DFT results

With rev-vdW-DF2, we obtain for conversion of one MoBr4(g) with 2 CH3CH2OH(g) to Mo(s), releasing 2 CH3CHO(g) and 4 HBr(g) (remark: this method missed its lab check, putting depositions too far uphill) a reaction energy from total electronic energies of 2.58 eV, a free energy change of the reaction at 200 °C, 1 bar of each gas of 0.12 eV, a free energy change of the reaction at 300 °C, 1 bar of each gas of -0.28 eV and a free energy change of the reaction at 400 °C, 1 bar of each gas of -0.67 eV.